At the r2SCAN+rVV10 shifted to the HSE06 gap level, Sc(SH)S in Cmc2$_{1}$, #36 shows a computed absorption onset relative to the band gap of 0.76 eV, an optical absorption edge at 10 μm⁻¹ (direct transitions only) of 3.39 eV, an optical absorption coefficient for vertical transitions at a wavelength of 589 nm of 0.00 per μm and a limiting efficiency of a 0.5-micrometre-thick solar cell based on the direct absorption spectrum of 3.3 %.